MoSi7Se8S7F in P1, (1-10) surface
functional: r2SCAN+rVV10
remark: may be polar
surface energy γ: 0.48 J/m^2

Ca7Cu8NiO16 in Amm2
functional: HSE
calculated band gap: 2.38 eV